formula	space group	theory	density of states within about 0.2 eV of the Fermi level [states/eV per atom]
LuN	Fm-3m	LDA	0.052